[r2SCAN] tetragonal LaPt3Si (space group P4mm, tetragonal): D_calc = 13.33 g/cm3, energy relative to the most stable decomposition products = -51 meV atom⁻¹, cohesive energy = 6.30 eV atom⁻¹, Fermi-level density of states = 0.62 per eV per atom
[PBE] orthorhombic AsCsHg (space group Cmcm, orthorhombic): D_calc = 5.39 g/cm3, energy relative to the most stable decomposition products = 20 meV atom⁻¹, cohesive energy = 1.64 eV atom⁻¹
[r2SCAN] rhombohedral europium(II) carbonate (space group R3m, rhombohedral): D_calc = 5.56 g/cm3, energy relative to the most stable decomposition products = 28 meV atom⁻¹, cohesive energy = 6.03 eV atom⁻¹
[PBE] tetragonal sodium zinc antimonide (space group P4/nmm, tetragonal): D_calc = 4.66 g/cm3, cohesive energy = 1.94 eV atom⁻¹, Fermi-level density of states = 0.13 per eV per atom